Calculations on Hf2Nb4Ag [I4/mmm] with r²SCAN yield a net spin moment of 0.00 Bohr magnetons per atom.

Calculations on AlW8VSi2 [#131] with r²SCAN yield a heat of formation of -0.15 eV atom⁻¹.

Calculations on Zn2SeBr2 [#119] with HSE06+D3 yield a net spin moment of 0.00 Bohr magnetons per atom.

With GGA-PBEsol, we obtain for SnZn4KAs2 [#166] (wavelength: 633, thickness: 10) a lowest plasma energy Ep over electric-field directions of 0.34 eV, a reflectance at 633 nm of 38 %, a plasmonic FOM (−Re ε/Im ε) at 633 nm of 0.00, a CIELAB lightness of 68, a red–green coordinate a* of 0.00 and a b* color value (+ yellow, − blue) of -5.

With r²SCAN+rVV10, we obtain for RbRh2P2 [P4/mmm] a volumetric mass density of 5.89 g cm⁻³, a decomposition energy ΔEd (compound minus competing phases) of 339 meV atom⁻¹, an atomisation energy per atom of 4.41 eV atom⁻¹ and a DOS at EF of 0.46 per eV per atom.

With the Bethe-Salpeter equation (on r²SCAN's bands), we obtain for TaAgO3 [#167] a S1 exciton binding energy (BSE) of 0.217 eV, an energy offset ΔE of the lowest optically bright exciton from the lowest singlet state of 0.000 meV and an energy of the lowest singlet exciton relative to the lowest triplet of 2.6 meV.

With r²SCAN+rVV10, we obtain for Cd2HgMgTe4 [#5] a mean atomic volume of 32.2 Å³ per atom.

Calculations on Rh2CsAs2 [#139] with r²SCAN yield an intraband plasma energy at the r2SCAN level of 3.27 eV, a r2SCAN resistivity of a square wire of width 8 nm at room temperature of 32.3 μΩ-cm, a ρph(77 K) from Ziman's formula with r2SCAN of 3.72 μΩ-cm, a phonon-limited temperature coefficient of resistivity α (r2SCAN, 300 K) of 0.36 % per K, a Drude relaxation time at room temperature (r2SCAN) of 19.8 fs and a resistivity anisotropy ρ_max/ρ_min (r2SCAN) of 8.68.